Formula; Space group; Method; Result
CrMnRh2; P4/mmm; DFT (r2SCAN); "(ρλ)_max (worst transport axis) 7.01 ×10⁻¹⁶ Ω m²; spin polarization of the current 1 %"
Na3PtH4; Cmcm; DFT (r2SCAN); (ρλ)_max (worst transport axis) 133 ×10⁻¹⁶ Ω m²
Ti8Si2C3N3; P-3m1; DFT (r2SCAN); (ρλ)_max (worst transport axis) 49.6 ×10⁻¹⁶ Ω m²
Sc4Ag2ZnGa; R-3m; DFT (r2SCAN); (ρλ)_max (worst transport axis) 14.2 ×10⁻¹⁶ Ω m²
BaNi2Ga2; P2_1/c; DFT (r2SCAN); (ρλ)_max (worst transport axis) 44.0 ×10⁻¹⁶ Ω m²
NbNi5Zn4; P4/mmm; DFT (r2SCAN); (ρλ)_max (worst transport axis) 11.2 ×10⁻¹⁶ Ω m²
Ca2Cu5Al5; Pmmm; DFT (r2SCAN); (ρλ)_max (worst transport axis) 16.1 ×10⁻¹⁶ Ω m²
BaZn5Ga7; Imm2; DFT (r2SCAN); (ρλ)_max (worst transport axis) 14.3 ×10⁻¹⁶ Ω m²
LiY2Te3; Immm; r²SCAN+rVV10; (ρλ)_max (worst transport axis) 35.9 ×10⁻¹⁶ Ω m²
MoCoP; Pnma; DFT (r2SCAN); "(ρλ)_max (worst transport axis) 50.7 ×10⁻¹⁶ Ω m²; spin polarization of the current 28 %"
ZrNi3Zn9; C2/m; DFT (r2SCAN); (ρλ)_max (worst transport axis) 18.8 ×10⁻¹⁶ Ω m²
GdCo3Ga2; P6/mmm; DFT (r2SCAN); "(ρλ)_max (worst transport axis) 30.4 ×10⁻¹⁶ Ω m²; spin polarization of the current -48 %"
Ta2V4Co3C3; C2/c; DFT (r2SCAN); "(ρλ)_max (worst transport axis) 25.9 ×10⁻¹⁶ Ω m²; spin polarization of the current 3 %"
ScRhCuSi2; I-4m2; DFT (r2SCAN); (ρλ)_max (worst transport axis) 14.0 ×10⁻¹⁶ Ω m²
Ti4Al5; I4/mmm; DFT (r2SCAN); (ρλ)_max (worst transport axis) 29.2 ×10⁻¹⁶ Ω m²
Ni3Cu4Ge2; P-62m; DFT (r2SCAN); (ρλ)_max (worst transport axis) 17.9 ×10⁻¹⁶ Ω m²